Calculated properties

Compound; Space group; Method; Cell volume per atom [Å^3/atom]
Hf2Ti2CN; Cmmm; OFR2; 14.1